Calculated properties

| crystal | symmetry | case | functional | remark | result |
|---|---|---|---|---|---|
| TaCu2 | P6/mmm | - | GGA-PBEsol | - | volume per atom 13 A^3/atom |
| CaF2-type NiSi2 | - | +2% (001) biaxial strain, out-of-plane dimension fixed | r²SCAN | - | average nearest-neighbour interatomic distance 2.362 Å; shortest Ni–neighbor distance in the first coordination shell 2.362 Å; maximum first-shell Ni–neighbour separation r_max 2.362 Å |
| wolframite-type GaTaO4 | - | - | LDA | - | effective mass of electrons 0.91 m_0 |
| rock-salt ScP | - | - | HSE06 | without LO-TO splitting | highest optical phonon frequency at Γ 304 cm^-1 |